With LAK on r²SCAN geometries, we obtain for an O atom (bonded to 2 In and 2 Zn; 3.33 Å from the defect) at an O vacancy (charge 0; the missing O was bonded to 1 In, 1 Ga and 1 Zn; nearest metals In at 1.6 Å, Ga at 1.7 Å, Zn at 2.2 Å, Zn at 3.0 Å and Ga at 3.6 Å) in a-InGaZnO4 (remark: such values missed their lab check; a learned potential made the glass) an oxygen-17 quadrupolar coupling C_Q of 1.82 MHz.